{"formula": "Na₃LaNd₂Se₆", "sg": "C2/m, #12", "xc": "r²SCAN+rVV10 shifted to the HSE06 gap", "refractive index at long wavelengths": 2.38, "electronic permittivity": 5.67, "refractive index at 589 nm": 2.56, "birefringence at long wavelengths": 0.132, "birefringence at 589 nm": 0.173, "Abbe number": 9.6}
{"formula": "K₃Ba₂US₆", "sg": "C2/m, #12", "xc": "r²SCAN+rVV10 shifted to the HSE06 gap", "refractive index at long wavelengths": 2.05, "electronic permittivity": 4.20, "refractive index at 589 nm": 2.14, "birefringence at long wavelengths": 0.070, "birefringence at 589 nm": 0.084, "Abbe number": 14}
{"formula": "Tl₃Sm₃HfS₈", "sg": "R3̄m, #166", "xc": "r²SCAN+rVV10 shifted to the HSE06 gap", "refractive index at long wavelengths": 2.55, "electronic permittivity": 6.50, "refractive index at 589 nm": 2.76, "birefringence at long wavelengths": 0.042, "birefringence at 589 nm": 0.063, "onset of direct absorption at 1 per μm [eV]": 2.70}
{"formula": "InAlF6", "sg": "P-31c", "xc": "r²SCAN shifted to the HSE06 gap", "refractive index at long wavelengths": 1.44, "electronic permittivity": 2.08, "refractive index at 589 nm": 1.45, "birefringence at long wavelengths": 0.005, "birefringence at 589 nm": 0.005, "Abbe number": 100}
{"formula": "Ag₂MgSnTe₄", "sg": "I4̄, #82", "xc": "r²SCAN+rVV10 shifted to the HSE06 gap", "refractive index at long wavelengths": 2.97, "electronic permittivity": 8.82, "refractive index at 589 nm": 2.93, "birefringence at long wavelengths": 0.004, "birefringence at 589 nm": 0.118, "onset of direct absorption at 1 per μm [eV]": 1.18}
{"formula": "BaMgBiI", "sg": "R3̄m, #166", "xc": "r²SCAN shifted to the HSE06 gap with spin–orbit coupling", "refractive index at long wavelengths": 2.70, "electronic permittivity": 7.27, "refractive index at 589 nm": 3.31, "birefringence at long wavelengths": 0.103, "birefringence at 589 nm": 0.041, "onset of direct absorption at 1 per μm [eV]": 1.51}
{"formula": "Na₃ScMo₂O₆", "sg": "C2/m, #12", "xc": "r²SCAN+U shifted to the HSE06 gap", "refractive index at long wavelengths": 2.06, "electronic permittivity": 4.23, "refractive index at 589 nm": 2.13, "birefringence at long wavelengths": 0.178, "birefringence at 589 nm": 0.219, "Abbe number": 20}
{"formula": "RbTl(BH₄)₂", "sg": "R3̄m, #166", "xc": "r²SCAN shifted to the HSE06 gap", "refractive index at long wavelengths": 1.69, "electronic permittivity": 2.87, "refractive index at 589 nm": 1.73, "birefringence at long wavelengths": 0.009, "birefringence at 589 nm": 0.009, "Abbe number": 32}
{"formula": "GdRuO4", "sg": "C2/c", "xc": "r²SCAN shifted to the HSE06 gap", "refractive index at long wavelengths": 2.51, "electronic permittivity": 6.28, "refractive index at 589 nm": 2.77, "birefringence at long wavelengths": 0.331, "birefringence at 589 nm": 0.512, "onset of direct absorption at 1 per μm [eV]": 2.27}
{"formula": "vanadium trioxide", "sg": "P1̄, #2", "xc": "r²SCAN+U shifted to the HSE06 gap", "refractive index at long wavelengths": 2.33, "electronic permittivity": 5.44, "refractive index at 589 nm": 2.55, "birefringence at long wavelengths": 0.299, "birefringence at 589 nm": 0.514, "onset of direct absorption at 1 per μm [eV]": 2.46}
{"formula": "YBiSe3", "sg": "P21/m", "xc": "r²SCAN shifted to the HSE06 gap with spin–orbit coupling", "refractive index at long wavelengths": 3.18, "electronic permittivity": 10.1, "refractive index at 589 nm": 3.56, "birefringence at long wavelengths": 0.304, "birefringence at 589 nm": 0.371, "onset of direct absorption at 1 per μm [eV]": 1.31}
{"formula": "KNa₃RuO₅", "sg": "C2/m, #12", "xc": "r²SCAN shifted to the HSE06 gap", "refractive index at long wavelengths": 1.95, "electronic permittivity": 3.81, "refractive index at 589 nm": 2.10, "birefringence at long wavelengths": 0.252, "birefringence at 589 nm": 0.393, "onset of direct absorption at 1 per μm [eV]": 2.67}
{"formula": "Mn₃Cr₃Ti₂O₁₆", "sg": "P1, #1", "xc": "r²SCAN+U shifted to the HSE06 gap", "refractive index at long wavelengths": 2.49, "electronic permittivity": 6.19, "refractive index at 589 nm": 2.77, "birefringence at long wavelengths": 0.262, "birefringence at 589 nm": 0.478, "onset of direct absorption at 1 per μm [eV]": 2.26}
{"formula": "Np₂O₂Se", "sg": "P3̄m1, #164", "xc": "r²SCAN shifted to the HSE06 gap", "refractive index at long wavelengths": 2.68, "electronic permittivity": 7.18, "refractive index at 589 nm": 3.48, "birefringence at long wavelengths": 0.074, "birefringence at 589 nm": 0.574, "onset of direct absorption at 1 per μm [eV]": 2.01}
{"formula": "AmSb₅O₁₂", "sg": "R3̄m, #166", "xc": "r²SCAN shifted to the HSE06 gap", "refractive index at long wavelengths": 1.90, "electronic permittivity": 3.59, "refractive index at 589 nm": 1.92, "birefringence at long wavelengths": 0.016, "birefringence at 589 nm": 0.015, "Abbe number": 46}
{"formula": "RbPaWO₆", "sg": "Imma, #74", "xc": "r²SCAN shifted to the HSE06 gap", "refractive index at long wavelengths": 2.02, "electronic permittivity": 4.08, "refractive index at 589 nm": 2.09, "birefringence at long wavelengths": 0.025, "birefringence at 589 nm": 0.022, "Abbe number": 19}
{"formula": "double perovskite Mn₂FeReO₆", "xc": "r²SCAN+U shifted to the HSE06 gap", "refractive index at long wavelengths": 3.21, "electronic permittivity": 10.3, "refractive index at 589 nm": 2.07, "birefringence at long wavelengths": 0.817, "birefringence at 589 nm": 1.746, "onset of direct absorption at 1 per μm [eV]": 0.96}
{"formula": "PH₄At", "sg": "P4/nmm, #129", "xc": "r²SCAN+rVV10 shifted to the HSE06 gap", "refractive index at long wavelengths": 2.16, "electronic permittivity": 4.66, "refractive index at 589 nm": 2.27, "birefringence at long wavelengths": 0.037, "birefringence at 589 nm": 0.043, "Abbe number": 15}
{"formula": "Cs₃Pb₂F₇", "sg": "I4/mmm, #139", "xc": "r²SCAN shifted to the HSE06 gap", "refractive index at long wavelengths": 1.65, "electronic permittivity": 2.72, "refractive index at 589 nm": 1.68, "birefringence at long wavelengths": 0.004, "birefringence at 589 nm": 0.008, "Abbe number": 29}
{"formula": "AgInSn2Br6", "sg": "R3", "xc": "r²SCAN+rVV10 shifted to the HSE06 gap", "refractive index at long wavelengths": 2.34, "electronic permittivity": 5.48, "refractive index at 589 nm": 2.58, "birefringence at long wavelengths": 0.030, "birefringence at 589 nm": 0.061, "onset of direct absorption at 1 per μm [eV]": 2.52}
{"formula": "silver bismuth disulfide", "sg": "R3̄m, #166", "xc": "r²SCAN shifted to the HSE06 gap with spin–orbit coupling", "refractive index at long wavelengths": 2.97, "electronic permittivity": 8.81, "refractive index at 589 nm": 3.68, "birefringence at long wavelengths": 0.017, "birefringence at 589 nm": 0.261, "onset of direct absorption at 1 per μm [eV]": 2.22}
{"formula": "MgSn₃Br₈", "sg": "C222, #21", "xc": "r²SCAN+rVV10 shifted to the HSE06 gap", "refractive index at long wavelengths": 2.38, "electronic permittivity": 5.67, "refractive index at 589 nm": 2.80, "birefringence at long wavelengths": 0.317, "birefringence at 589 nm": 0.722, "onset of direct absorption at 1 per μm [eV]": 1.83}
{"formula": "CuFeO(PO₄)", "sg": "Pnma, #62", "xc": "r²SCAN+U shifted to the HSE06 gap", "refractive index at long wavelengths": 1.91, "electronic permittivity": 3.63, "refractive index at 589 nm": 1.96, "birefringence at long wavelengths": 0.039, "birefringence at 589 nm": 0.044, "Abbe number": 23}
{"formula": "silver copper selenide", "sg": "Cm, #8", "xc": "r²SCAN+rVV10 shifted to the HSE06 gap", "refractive index at long wavelengths": 3.19, "electronic permittivity": 10.2, "refractive index at 589 nm": 3.89, "birefringence at long wavelengths": 0.183, "birefringence at 589 nm": 0.830, "onset of direct absorption at 1 per μm [eV]": 1.14}
{"formula": "Na2C3O2", "sg": "C2/c", "xc": "r²SCAN shifted to the HSE06 gap", "refractive index at long wavelengths": 1.67, "electronic permittivity": 2.78, "refractive index at 589 nm": 1.70, "birefringence at long wavelengths": 0.381, "birefringence at 589 nm": 0.418, "Abbe number": 29}
{"formula": "TlCaTmBr₆", "sg": "P3̄1c, #163", "xc": "r²SCAN+rVV10 shifted to the HSE06 gap", "refractive index at long wavelengths": 1.86, "electronic permittivity": 3.48, "refractive index at 589 nm": 1.91, "birefringence at long wavelengths": 0.006, "birefringence at 589 nm": 0.006, "Abbe number": 25}
{"formula": "RbPbTaO₄", "sg": "P2₁/m, #11", "xc": "r²SCAN shifted to the HSE06 gap", "refractive index at long wavelengths": 1.79, "electronic permittivity": 3.22, "refractive index at 589 nm": 1.83, "birefringence at long wavelengths": 0.061, "birefringence at 589 nm": 0.069, "Abbe number": 30}
{"formula": "yttrium sesquitelluride", "sg": "R3̄, #148", "xc": "r²SCAN shifted to the HSE06 gap with spin–orbit coupling", "refractive index at long wavelengths": 2.81, "electronic permittivity": 7.88, "refractive index at 589 nm": 3.54, "birefringence at long wavelengths": 0.031, "birefringence at 589 nm": 0.024, "onset of direct absorption at 1 per μm [eV]": 1.69}
{"formula": "ordered Mg₀.₇₅Zn₀.₂₅Se", "sg": "P4̄3m, #215", "xc": "r²SCAN+rVV10 shifted to the HSE06 gap", "refractive index at long wavelengths": 2.17, "electronic permittivity": 4.73, "refractive index at 589 nm": 2.27, "Abbe number": 16, "onset of direct absorption at 1 per μm [eV]": 3.27, "calculated onset above band gap [eV]": 0.02}
{"formula": "Sr₅SnSe₆", "sg": "C2/m, #12", "xc": "r²SCAN+rVV10 shifted to the HSE06 gap", "refractive index at long wavelengths": 2.40, "electronic permittivity": 5.76, "refractive index at 589 nm": 2.57, "birefringence at long wavelengths": 0.003, "birefringence at 589 nm": 0.006, "Abbe number": 10}
{"formula": "elemental phosphorus", "sg": "P2/m, #10", "xc": "r²SCAN+rVV10 shifted to the HSE06 gap", "refractive index at long wavelengths": 3.50, "electronic permittivity": 12.3, "refractive index at 589 nm": 3.53, "birefringence at long wavelengths": 0.854, "birefringence at 589 nm": 0.550, "onset of direct absorption at 1 per μm [eV]": 0.78, "experiment": "P (black phosphorus, Cmce): size of the birefringence = 0.245 (at 520 nm); P (yellow, I-43m): refractive index = 2.1168"}
{"formula": "AgMgInSe₃", "sg": "Cm, #8", "xc": "r²SCAN+rVV10 shifted to the HSE06 gap", "refractive index at long wavelengths": 2.47, "electronic permittivity": 6.12, "refractive index at 589 nm": 2.71, "birefringence at long wavelengths": 0.035, "birefringence at 589 nm": 0.171, "onset of direct absorption at 1 per μm [eV]": 1.39}